| crystal | symmetry | system | method | result |
|---|---|---|---|---|
| SnSi5C6 | Cm, No. 8 | uniaxially strained by +1.5% along [001] | GFN1-xTB (tight binding) | reciprocal of the direction-averaged inverse hole effective mass 1.265 m0; ΔE vs. the undeformed cell 3.253 meV/atom; σ (uniaxial, tension positive) 5.944 GPa |
| Sb2Se2Te | - | atomically thin sheet, isotropic in-plane strain of -3% | DFT-r2SCAN | electron affinity 4.20 eV |